{"formula": "elementary step SiHCl3* → SiCl3* + H* on CoSi2(111) (Si termination) with CO pre-adsorbed at 3.6 per nm²", "case": "1.12 nm² cell", "xc": "optB88-vdW//rev-vdW-DF2", "remark": "the same calculation in rev-vdW-DF2 missed its lab check on clean surfaces' barriers", "E_TS − E_IS, with the adsorbed reactant as initial state [eV]": 0.97, "TS energy vs. gas-phase reactant [eV]": 0.35, "E_TS(covered) − E_TS(clean), both relative to the gas phase [eV]": 0.15}
{"formula": "reaction Al(CH3)* → Al* + CH3* on Al/Cu-terminated η2-CuAl(001) (axes b < c < a)", "xc": "RPBE//rev-vdW-DF2", "E_TS − E_IS, with the adsorbed reactant as initial state [eV]": 0.63}
{"formula": "MoOCl* → MoCl* + O* on the Mo/Si-terminated (110) surface of tetragonal MoSi2", "xc": "optB88-vdW//rev-vdW-DF2", "remark": "the same calculation in rev-vdW-DF2 missed its lab check; the saddle has no imaginary mode on a rigid slab", "E_TS − E_IS, with the adsorbed reactant as initial state [eV]": 1.26}
{"formula": "H abstraction from adsorbed Ru(acac)2(CO)2, giving Ru(CH3C(O)CHC(CH2)O)(acac)(CO)2* and H*, on ruthenium(10-15) bearing a CH3 precoverage of 4.1 nm⁻²", "case": "1.69 nm² cell, acac: acetylacetonate", "xc": "r2SCAN+rVV10//rev-vdW-DF2", "remark": "the same calculation in rev-vdW-DF2 missed its lab check on clean surfaces' barriers", "E_TS − E_IS, with the adsorbed reactant as initial state [eV]": 0.69}
{"formula": "reaction Hf(CH3O)(MeCp)(CH3)* → Hf(CH3O)(MeCp)* + CH3* on Hf/N-terminated HfN(100)", "xc": "r2SCAN+rVV10//rev-vdW-DF2", "remark": "the same calculation in rev-vdW-DF2 missed its lab check; the saddle has no imaginary mode on a rigid slab", "E_TS − E_IS, with the adsorbed reactant as initial state [eV]": 0.67}
{"formula": "the reaction CHC* → CH* + C* on Sc/Si-terminated ScSi(010) (axes c < a < b)", "xc": "rev-vdW-DF2", "remark": "this method missed its lab check", "E_TS − E_IS, with the adsorbed reactant as initial state [eV]": 1.71}
{"formula": "SiHCl3* → SiHCl2* + Cl* step on NbSi2(10-12) with Si termination and 9.1 Cl per nm² preadsorbed", "case": "1.53 nm² cell", "xc": "RPBE//rev-vdW-DF2", "remark": "the surface itself rearranges; the layer rearranges into a lower form than its reference; an adsorbed state may be short-lived; the layer has a lower arrangement that the search missed; counts from the reactant's rearranged layer; the top may be too high, as its layer is in a higher form than the reactant's; the search may have missed a lower arrangement of the layer; may include a further rebuilding of the surface; the reactant is unbound in this method, so this means little", "E_TS − E_IS, with the adsorbed reactant as initial state [eV]": 3.35}
{"formula": "splitting of chemisorbed SiBr2Cl into adsorbed SiBrCl and a bromine adatom on Si-terminated Mo5Si3(110)", "xc": "r2SCAN+rVV10//rev-vdW-DF2", "remark": "the same calculation in rev-vdW-DF2 missed its lab check; the saddle has no imaginary mode on a rigid slab; the saddle is mainly another motion than the bond's breaking", "E_TS − E_IS, with the adsorbed reactant as initial state [eV]": 0.21}
{"formula": "reaction Rh(acac)(cod)* → Rh(cyclo[CH2CH2CHCHCH2CHCHCH])(acac)* + H* on Rh(211) precovered with 4.5 Si per nm²", "case": "1.78 nm² cell, acac: acetylacetonate, cod: 1,5-cyclooctadiene", "xc": "RPBE//rev-vdW-DF2", "E_TS − E_IS, with the adsorbed reactant as initial state [eV]": 1.65, "TS energy vs. gas-phase reactant [eV]": 1.45}
{"formula": "reaction AlH3(N(CH3)3)* → AlH2(N(CH3)3)* + H* on Al-terminated θ-CuAl2(001) precovered with 6.2 I per nm²", "case": "1.46 nm² cell", "xc": "RPBE//rev-vdW-DF2", "remark": "the layer rearranges into a higher form than its reference, and a lower one may exist; the reactant is unbound in this method, so this means little", "E_TS − E_IS, with the adsorbed reactant as initial state [eV]": 0.47}
{"formula": "decomposition of chemisorbed or physisorbed CH3CH to surface-bound CH2CH and H on Al/Ru-terminated RuAl(110)", "xc": "RPBE//rev-vdW-DF2", "E_TS − E_IS, with the adsorbed reactant as initial state [eV]": 0.14}
{"formula": "SiH4* → SiH3* + H* on Ru/Si-terminated CsCl-type RuSi(110) with 13.4 O/nm² preadsorbed", "case": "0.97 nm² cell", "xc": "RPBE//rev-vdW-DF2", "remark": "the surface itself rearranges; the layer rearranges into a lower form than its reference; it may split as it lands; the layer has a lower arrangement that the search missed; counts from the reactant's rearranged layer; the top may be too high, as its layer is in a higher form than the reactant's; may include a further rebuilding of the surface; DFT didn't follow the whole path; an earlier saddle may be higher; the reactant is unbound in this method, so this means little", "E_TS − E_IS, with the adsorbed reactant as initial state [eV]": 0.97}
{"formula": "reaction cyclo[C(CH3)(NCH3)N(CH3)SiH2]* → SiH2C(CH3)(NCH3)2* on Ni/Si-terminated NiSi(010) (axes b < a < c)", "xc": "r2SCAN+rVV10//rev-vdW-DF2", "remark": "the same calculation in rev-vdW-DF2 missed its lab check; a bond is so stretched that an adsorbate may be little more than its pieces; the barrier may be far too high, as the path may not begin at the reactant's lowest pose; only an estimate, as no saddle converged", "E_TS − E_IS, with the adsorbed reactant as initial state [eV]": 0.21}
{"formula": "surface reaction AlH(CH3)2(ads) → Al(CH3)2(ads) + H(ads) on Al/Sc-terminated Al3Sc(111) initially covered with 8.6 Br adatoms per nm²", "case": "1.16 nm² cell", "xc": "rev-vdW-DF2", "remark": "this method missed its lab check on clean surfaces' barriers; the saddle has no imaginary mode on a rigid slab", "E_TS − E_IS, with the adsorbed reactant as initial state [eV]": 0.00}
{"formula": "the reaction CH3CHCHC* → CH3CCHC* + H* on Al-terminated Ni2Al3(10-11)", "xc": "rev-vdW-DF2", "remark": "this method missed its lab check", "E_TS − E_IS, with the adsorbed reactant as initial state [eV]": 0.98}
{"formula": "the reaction MoF* → Mo* + F* on Si-terminated Mo3Si(110) precovered with 5.9 F per nm²", "case": "1.35 nm² cell", "xc": "rev-vdW-DF2", "remark": "this method missed its lab check on clean surfaces' barriers; the layer rearranges into a higher form than its reference, and a lower one may exist; the barrier may be too high, as the path starts above the reactants' lowest state", "E_TS − E_IS, with the adsorbed reactant as initial state [eV]": 1.07}